crystal, space group, theory, remark, electron band mass [m₀]
ScAsSe3, "P21/m, monoclinic", optB88-vdW, doubtful, 0.18
SnHgCuLiS4, "I-4, tetragonal", GGA-PBEsol, -, 0.10
SrVP2O8, C2/m, r2SCAN+D3(BJ)-ATM, doubtful, 3.28
ordered Sn0.2Si0.8C, "I-4, tetragonal", r²SCAN, doubtful, 0.31
ordered MgSn0.5Ge0.5N2, "Pmn21, orthorhombic", DFT-LDA, -, 0.18
KLiCdS2, P3m1, DFT-LDA, -, 0.21
AlGa3BP5, "R3m, rhombohedral", GGA-PBEsol, -, 0.23
InTl2H3F6, "C2/m, monoclinic", GGA-PBEsol, -, 0.58
PbBi2O4, R-3m, rVV10, -, 1.97
LaBa2AsO6, "Fm-3m, cubic", GGA-PBEsol, -, 0.52
AlAuS2, "P42/m, tetragonal", GGA-PBEsol, -, 0.51
ordered BeCd0.5Zn0.5SeS, "C2, monoclinic", r²SCAN, -, 0.23